Simulation summary

## cubic InP (F$\bar{4}$3m, no. 216), substitutional silver impurity at the indium site, q = -2
DFT (PBEsol) results
distance from Ag to P (the 4 nearest P): 2.45 Å
stretching force constant between Ag and P (the 4 nearest P): 3.8 eV/Å²